Calculated properties

[PET-OMAD-S (machine-learned potential)] ordered In₀.₆Ga₀.₄As in I-4m2: volume = 26.0 Å³/atom
[HSE06 hybrid DFT] CaPd₂Sn in R-3m, +4.5% [1-100] uniaxial strain: volume = 21.6 Å³/atom
[r2SCAN meta-GGA] ordered In₀.₂₅Al₀.₇₅As in P-43m: volume = 24.1 Å³/atom
[HSE12s] ZrNbGa in I4/mmm: volume = 18.8 Å³/atom
[DFT-LDA] Ir2Si in Fm-3m: volume = 14.4 Å³/atom
[DFT (PBEsol)] Ta₃Nb₃Mo₂WMn₃ in Imm2: volume = 15.2 Å³/atom
[PET-MAD-S 1.6 (machine-learned potential)] Au₃Cu₅ in Cmmm: volume = 13.9 Å³/atom
[MS-PBEl] WRuN₂ in P3m1: volume = 11.3 Å³/atom